Simulation summary

PBEsol predicts that the neutral In vacancy (V_In) (site 1 of 2) in Br6 Ca1 In2 Pb1 (R3) (30-site supercell) has a total magnetization of the cell of 1 μ_B and a maximum site-projected spin moment of 0.328 μ_B.
r2SCAN predicts that a neutral In-on-As antisite (site 4 of 7) in In5Ga2As7 (P1) (28-atom cell) (remark: doubtful: the moment doesn't fit the electron count, so bands are partly filled on this k-mesh) has a total magnetization of the cell of 0.556 μ_B and a maximum site-projected spin moment of 0.061 μ_B.
r2SCAN predicts that Se substituting for Br (3-fold site) in KBr2Cl (Cm) (1 in 16) has a total magnetization of the cell of 1 μ_B and a maximum site-projected spin moment of 0.458 μ_B.
HSE06+D3(BJ) gives Bi substituting for Se (site 2 of 5) in Hf4S3Se5 (Pm) (1 in 10) (remark: doubtful) a total magnetization of the cell of 0.500 μ_B and a maximum site-projected spin moment of 0.155 μ_B.
r2SCAN predicts that As substituting for S (site 3 of 3) in La3CuSnS7 (P63) (1 in 28) has a total magnetization of the cell of 1 μ_B and a maximum site-projected spin moment of 0.269 μ_B.
PBEsol predicts that substitutional Co on the Ge site (Co_Ge) in wurtzite-derived magnesium germanium nitride (25% Co doping) has a total magnetization of the cell of 1 μ_B and a maximum site-projected spin moment of 0.686 μ_B.
HSE06 predicts that substitutional Sb on the Te site (Sb_Te) (next to 4 Cd) in Cd5 Mg1 S4 Te2 (P3m1) (site fraction 1/8) (remark: doubtful) has a total magnetization of the cell of 0.000 μ_B and a maximum site-projected spin moment of 0.000 μ_B.
PBEsol predicts that the neutral N vacancy (V_N) (next to 2 Al and 2 B) in Al1 B1 N2 (P-4m2) (32-site supercell) (remark: doubtful) has a total magnetization of the cell of 0.499 μ_B and a maximum site-projected spin moment of 0.084 μ_B.
revM06 gives substitutional Cr on the Sn site (Cr_Sn) (site 1 of 2) in Se8 Sn3 Zr1 (P-1) (site fraction 1/6) (remark: doubtful: the moment doesn't fit the electron count, so bands are partly filled on this k-mesh) a total magnetization of the cell of 3 μ_B and a maximum site-projected spin moment of 3.344 μ_B.
HSE06 predicts that substitutional Ru on the vanadium site (Ru_V) in paramontroseite vanadium dioxide (Pnma) (12.5% Ru doping) (remark: doubtful) has a total magnetization of the cell of 5 μ_B and a maximum site-projected spin moment of 1.062 μ_B.
revPBE0 predicts that substitutional Mo on the Cu site (Mo_Cu) in chalcopyrite CuBS2 (site fraction 1/10) has a total magnetization of the cell of 1 μ_B and a maximum site-projected spin moment of 0.450 μ_B.
revM06 predicts that the neutral Te vacancy (V_Te) (site 3 of 5) in Hg2 Se1 Te5 Zn4 (P3m1) (36-site supercell) (remark: doubtful: the cell, or its vacuum, may be too small for this result) has a total magnetization of the cell of 0.500 μ_B and a maximum site-projected spin moment of 0.143 μ_B.
PBEsol predicts that P substituting for O (2-fold site) in wolframite-type InVO4 (P2/c) (6.25% P) has a total magnetization of the cell of 1 μ_B and a maximum site-projected spin moment of 0.426 μ_B.
r2SCAN gives substitutional Sb on the Te site (Sb_Te) (next to 3 Na, 1 Sr and 2 Th) in Na2 Sr1 Te4 Th1 (P2/m) (site fraction 1/16) a total magnetization of the cell of 1 μ_B and a maximum site-projected spin moment of 0.460 μ_B.
r2SCAN gives Eu substituting for Y (site 2 of 4) in Ba3Y4O9 (R3) (1 in 8) a total magnetization of the cell of 6 μ_B and a maximum site-projected spin moment of 6.047 μ_B.
PBEsol predicts that the neutral Te vacancy (V_Te) in Cs1 La1 Te2 (R-3m) (28-site supercell) (remark: doubtful: the moment doesn't fit the electron count, so bands are partly filled on this k-mesh) has a total magnetization of the cell of 1.161 μ_B and a maximum site-projected spin moment of 0.068 μ_B.
r²SCAN+D3(BJ) predicts that substitutional Bi on the Sn site (Bi_Sn) in I6 Sn1 Sr2 (R-3m) (site fraction 1/4) (remark: doubtful: the moment doesn't fit the electron count, so bands are partly filled on this k-mesh) has a total magnetization of the cell of 0.778 μ_B and a maximum site-projected spin moment of 0.365 μ_B.
PBEsol+U predicts that a neutral interstitial Li atom (Li_i) in Fe1 La2 O6 Sc1 (P-1) (30-site supercell) (remark: not the ground state) has a total magnetization of the cell of 14 μ_B and a maximum site-projected spin moment of 4.116 μ_B.
LDA+U gives V substituting for Bi (3-fold site) in laitakarite (Bi4Se3) (R-3m) (1 in 16) (remark: doubtful: the moment doesn't fit the electron count, so bands are partly filled on this k-mesh) a total magnetization of the cell of 3.771 μ_B and a maximum site-projected spin moment of 2.870 μ_B.
PBEsol predicts that substitutional Pd on the W site (Pd_W) in tetragonal tungsten(VI) oxide (P4/ncc) (site fraction 1/8) (remark: doubtful: the cell isn't fully relaxed) has a total magnetization of the cell of 2 μ_B and a maximum site-projected spin moment of 0.636 μ_B.
rVV10 predicts that substitutional Al on the Ge site (Al_Ge) in ordered Sn0.5Ge2Si0.5N4 (I-4) (site fraction 1/8) has a total magnetization of the cell of 0.985 μ_B and a maximum site-projected spin moment of 0.092 μ_B.
PBEsol+SOC gives substitutional Zn on the Ga site (Zn_Ga) (site 1 of 2) in Ga4 O7 Sr1 (C2/c) (site fraction 1/8) a total magnetization of the cell of 1 μ_B, a maximum site-projected spin moment of 0.343 μ_B and a largest absolute orbital contribution to an atom's magnetic moment of 0.008 μ_B.
LDA predicts that substitutional Mn on the vanadium site (Mn_V) in α-vanadium(V) oxide (site fraction 1/8) has a total magnetization of the cell of 0.000 μ_B and a maximum site-projected spin moment of 0.000 μ_B.
TASK predicts that substitutional Re on the Pb site (Re_Pb) in altaite (lead telluride) (12.5% Re doping) has a total magnetization of the cell of 0.934 μ_B and a maximum site-projected spin moment of 0.900 μ_B.